DFT results

compound & system & theory & remark & result \\
\hline
amorphous In-Ga-Zn oxide (In:Ga:Zn = 4:2:3) & O atom (bonded to 3 Ga and 1 Zn; 3.55 Å from the defect) at interstitial H (charge +1; as a hydroxyl; nearest metals Ga at 2.3 Å, Zn at 2.4 Å, Ga at 2.8 Å, In at 3.1 Å and Zn at 3.2 Å) & r²SCAN & such values missed their lab check; a learned potential made the glass & ¹⁷O QCC (C_Q) -2.21 MHz; EFG asymmetry parameter η 0.78 \\
α-cristobalite SiO2(101) with 4.9 single silanols per nm² & surface O atom (bonded to Si, and to Si of the adsorbate; 0.4 Å below the adsorbate-free surface's top heavy atom) beside the adsorbed product of the step O-H* + SiPh(OMe)3 → O-SiPh(OMe)2* + MeOH, coverage 0.61 per nm² & PBEsol ΔSCF on r²SCAN+rVV10 geometries & its lab check passed, but had no case like this; the product may have lower forms & O 1s binding energy (referenced to the vacuum level of the adsorbate-free surface, calibrated to one measured line) 537.96 eV; O 1s BE shift from the substrate signal 0.02 eV \\
a-In–Ga–Zn–O with cation ratio In:Ga:Zn = 3:1:1 & In atom (bonded to 5 O and 1 H; to 6 O without the defect; 2.03 Å from the defect) at an O vacancy holding two H (charge +2; as one H on metal and a hydroxyl; the missing O was bonded to 3 In and 1 Ga; nearest metals Ga at 1.7 Å, In at 2.3 Å, In at 2.6 Å, In at 2.9 Å and In at 3.3 Å) & LAK on r²SCAN geometries & such values missed their lab check, which had only other elements; a learned potential made the glass & ¹¹⁵In quadrupolar coupling constant C_Q 198 MHz \\
monoclinic zirconium(IV) oxide & oxygen divacancy, most stable geometry for each charge state & HSE & the supercell may bias an open shell's anisotropy; not checked against measurements & algebraically smallest eigenvalue of Pij, the elastic dipole tensor, in the +1 charge state with EF at the valence-band edge (positive if the crystal expands) -4.5 eV; intermediate principal value of the elastic dipole tensor (positive = expansive) for charge state +1, Fermi level at the VBM -3.3 eV; most positive principal value of the elastic dipole tensor for charge state +1, Fermi level pinned at the VBM (positive for an expansive defect) 0.4 eV \\
Cd adatom on free-standing 1L 1H-WS2 with one V_W point defect & - & r²SCAN+rVV10 & not checked against measurements; the atom falls into the opening, which then holds it; leaving the opening costs more & energy barrier for passing through the monolayer from the landing site 0.00 eV \\
bare Cu(111) surface & C atom (bonded to O and W, and to Cu of the surface; one of 2 alike) of intact adsorbed W(CO)6, surface coverage 1.14 nm⁻² & RPBE ΔSCF on r²SCAN+rVV10 geometries & its lab check passed, but had no case like this; at best metastable, as a reacted form is lower & C 1s BE (vs. EF, one-point calibration to experiment) 285.80 eV \\
gas-phase reaction BH → B + H & - & a collision-limit estimate on ωB97M-V//PBE0-D3(BJ) & not checked against measurements & log10(k∞,max/s⁻¹) at 200 °C -22.6; log10(k∞,max/s⁻¹) at 300 °C -15.9; log10(k∞,max/s⁻¹) at 400 °C -11.2 \\
gaseous CoMe(CO)4⁺ & cation of: tetracarbonyl(methyl)cobalt & ωB97M-V//ωB97X-D3(BJ) & - & spin multiplicity of the ground state 2 \\
nitrogen incorporated in place of oxygen in an amorphous oxide of In, Ga and Zn in the atomic ratio 1:1:2 & 3-fold O site, pre-defect distances 1.84/1.88 Å to Ga and 1.97 Å to Zn & HSE06 (relaxed in HSE06) & a learned potential made the glass; not checked against measurements, and a related check on crystals missed; one site in one model; includes a lasting rearrangement of the glass & (1+/0) CTL below the CBM 0.44 eV; (1+/1-) CTL above the VBM 2.04 eV; (1+/0) CTL above the VBM 2.12 eV \\
anatase titanium(IV) oxide & nitrogen incorporated on the oxygen sublattice, charge 0, spin 1/2, about C2v symmetry, nucleus: Ti with 5 O at 1.92 to 2.00 Å and 1 N at 1.98 Å, 1.98 Å from the atom with the most spin, mean of 2 alike & r²SCAN on HSE06 geometries & this charge is never the stable one; in a test radical the isotropic part was over 25% off the all-electron value & A_iso(⁴⁷Ti) 6.50 MHz; axial component of the ⁴⁷Ti hyperfine tensor, (A∥ − a_iso)/2 0.20 MHz \\
one Fe atom on free-standing monolayer 1H-MoTe2 with O in place of one Te of the upper face & at its deepest site & r²SCAN+rVV10 & - & d_min(Fe–Te) 2.55 Å \\
an N vacancy with added H near the interface of pseudomorphic Al0.25Ga0.75N on GaN(0001) & 1.6 Å into the GaN from interface 1, the Ga face, (0001), of GaN against Al0.25Ga0.75N & HSE & one site in one model; the passivant doesn't stay bonded at the defect; not checked against measurements & binding energy (positive if bound) relative to interstitial H 5.3 Å into the GaN (Fermi level at the VBM of GaN) -0.14 eV; binding energy (positive if bound) relative to interstitial H 5.3 Å into the GaN (Fermi level at mid-gap of GaN) 0.76 eV \\